DFT results

At the HSE06 ΔSCF on r2SCAN geometries level, an O atom (neighbours Zn at 1.97 Å (which has 4 O), In at 2.10 Å (5 O), Zn at 2.10 Å (4 O), In at 2.33 Å (6 O); 1.61 Å from the defect) at an O vacancy (charge +2; the missing O was bonded to 1 In and 2 Zn; nearest metals Zn at 2.0 Å, Zn at 2.1 Å, In at 2.3 Å, Zn at 3.2 Å and In at 3.6 Å) in amorphous ternary oxide containing indium and zinc in a mole ratio of 5 to 1 (remark: not checked against measurements; a learned potential made the glass; without the cell's charged background, about 0.2 eV higher per unit of positive charge) shows a ΔEB(O 1s) with respect to the pristine-film O average of 0.37 eV.
At the LAK ΔSCF on r2SCAN geometries level, an O atom (bonded to 2 Hf at 2.03 to 2.16 Å and 1 Zr at 2.05 Å; 2.9 Å from the defect's centre; 4.2 Å into the orthorhombic Hf0.5Zr0.5O2 from the electrode's outer plane that the polarization points away from) at Al on Zr's site (3.1 Å into the orthorhombic Hf0.5Zr0.5O2 from the electrode's outer plane that the polarization points away from) in a stack of TiN(111)/Hf0.5Zr0.5O2 (orthorhombic)/TiN(111) + 5.6 O/nm² (remark: atoms' shifts narrowly missed their lab check; one small model of the interface; the oxide has a head-to-head domain wall; the shift's zero is unsure by a few tenths of an eV) shows a chemical shift of the O 1s line relative to its mean in defect-free orthorhombic Hf0.5Zr0.5O2 3 to 5.5 Å from the metal of -0.55 eV.
At the r2SCAN ΔSCF level, an O atom (neighbours In at 2.05 Å (which has 5 O), Zn at 2.07 Å (5 O), In at 2.07 Å (6 O), Zn at 2.31 Å (4 O); 2.65 Å from the defect) at interstitial H (charge -1; as H on metal; nearest metals Zn at 1.7 Å, Zn at 1.8 Å, In at 2.9 Å, Zn at 3.0 Å and Zn at 3.2 Å) in amorphous ternary oxide containing indium and zinc in a mole ratio of 1 to 2 (remark: not checked against measurements; a learned potential made the glass; usually not the lowest form at this charge; without the cell's charged background, about 0.2 eV higher per unit of positive charge) shows a ΔEB(O 1s) with respect to the pristine-film O average of -0.13 eV.
According to r2SCAN ΔSCF, Ge on Y's site next to Hf on Y's site in cubic Y2O3 [Ia-3] (charge -2, on the Y site with 6 O at 2.28 Å and the Y site with 6 O at 2.25 to 2.33 Å, atom: O with 1 Hf at 1.97 Å and 2 Y at 2.20 to 2.31 Å, 2.0 Å from the defect) (remark: such values missed their lab check) has a ΔEB(O 1s) relative to the perfect crystal of -0.99 eV, an initial-state term of ΔEB(O 1s) (defective minus perfect crystal) of -0.86 eV and a ΔEB(O 1s) due to final-state effects (vs. the pristine host) of -0.13 eV.
According to PBEsol ΔSCF on r2SCAN geometries, a lithium dopant on a zinc site next to lithium in an interstitial position in B4 zinc oxide (charge 0, atom: O with 2 Li at 1.95 to 1.96 Å and 3 Zn at 1.97 to 2.00 Å, 1.9 Å from the defect) (remark: such values missed their lab check) has a ΔEB(O 1s) relative to the perfect crystal of -0.17 eV.
At the r2SCAN ΔSCF level, an O atom (neighbours Ga at 1.84 Å (which has 5 O), In at 2.03 Å (5 O), In at 2.15 Å (6 O)) in a-InGaZnO (In:Ga:Zn = 3:2:1) (melt-quench model no. 4, without defects) (remark: not checked against measurements; a learned potential made the glass) shows a ΔEB(O 1s) with respect to the pristine-film O average of -0.15 eV.
According to HSE06 ΔSCF on r2SCAN geometries, an O atom (neighbours Ga at 1.85 Å (which has 4 O), Ga at 1.86 Å (4 O), In at 2.11 Å (5 O)) in amorphous ternary oxide containing indium and gallium in a mole ratio of 1 to 2 (melt-quench model no. 8, without defects) (remark: not checked against measurements; a learned potential made the glass) has a ΔEB(O 1s) with respect to the pristine-film O average of 0.40 eV.
According to LAK ΔSCF on r2SCAN geometries, an O atom (of a hydroxyl; neighbours Ga at 1.95 Å (which has 5 O), Zn at 2.07 Å (5 O); H at 0.976 Å; 0.98 Å from the defect) at an O vacancy holding two H (charge +2; as one H on metal and a hydroxyl; the missing O was bonded to 2 Ga and 1 Zn; nearest metals Ga at 1.5 Å, Zn at 2.4 Å, Ga at 2.5 Å, Zn at 3.1 Å and Zn at 3.3 Å) in amorphous ternary oxide containing gallium and zinc in a mole ratio of 1 to 1 (remark: a learned potential made the glass; without the cell's charged background, about 0.2 eV higher per unit of positive charge) has a ΔEB(O 1s) with respect to the pristine-film O average of 1.38 eV.
At the r2SCAN ΔSCF level, an O atom (neighbours Ga at 1.81 Å (which has 4 O), Ga at 1.88 Å (4 O), Ga at 1.88 Å (5 O)) in amorphous ternary oxide containing gallium and zinc in a mole ratio of 5 to 1 (melt-quench model no. 5, without defects) (remark: not checked against measurements; a learned potential made the glass) shows a ΔEB(O 1s) with respect to the pristine-film O average of 0.17 eV.
At the r2SCAN ΔSCF level, an O atom (of a hydroxyl; neighbours Zn at 1.98 Å (which has 4 O), In at 2.27 Å (5 O), In at 2.31 Å (5 O); H at 0.988 Å; 0.99 Å from the defect) at two interstitial H from a split H2 (charge 0; as one H on metal and a hydroxyl; the metals nearest to either H are Zn at 1.6 Å, Zn at 2.5 Å, In at 2.6 Å, In at 2.6 Å and In at 2.8 Å) in a-InGaZnO (In:Ga:Zn = 1:1:2) (remark: a learned potential made the glass) shows a ΔEB(O 1s) with respect to the pristine-film O average of 1.00 eV.
According to PBEsol ΔSCF on HSE06 geometries, an O atom (bonded to 1 Hf at 2.06 Å and 2 In at 2.08 to 2.12 Å; 2.6 Å from the defect's centre; 0.5 Å into the amorphous HfO2 from the interface) at an O vacancy with added F (charge +1; 2.3 Å into the amorphous HfO2 from the interface) in a stack of bilayer of a-HfO2 on top of a-In2O3 (remark: atoms' shifts narrowly missed their lab check; one small model of the interface) has a ΔEB(O 1s) relative to the same atom in the defect-free system of 0.52 eV, an initial-state O 1s binding energy shift relative to the same atom in the defect-free structure of 0.48 eV and a final-state contribution to the O 1s core-level shift relative to the same atom without the defect of 0.04 eV.
At the HSE06 ΔSCF on r2SCAN+rVV10 geometries level, a surface O atom (bonded to La, and to C of the adsorbate; 1.8 Å above the adsorbate-free surface's top heavy atom) beside intact adsorbed Mo(CO)6 on clean h-La2O3(0001) surface (0.83 nm⁻² coverage) (remark: its lab check passed, but had no case like this; the substrate's O line converged slowly; a bond of the surface opens; a little less sure, as it converged slowly) shows a XPS chemical shift of O 1s from the substrate component of 2.26 eV.